DFT results

formula, case, functional, remark, "log10 of the equilibrium fractional coverage by the intact molecule, ignoring reactions (400 °C)"
clean Mo(110), "MoOCl4 adsorbed on a full inhibitor layer of bis(dimethylamino)dimethylsilane (bound by SiMe2(NMe2)2 → SiC6H17N2* + ½ H2; 2.0 per nm²), less one molecule per cell,, 1.54 nm² slab cell, gas phase at 10 Pa", transition-state theory on rev-vdW-DF2//r2SCAN+rVV10, not checked against measurements; with estimated vibrations, 0.0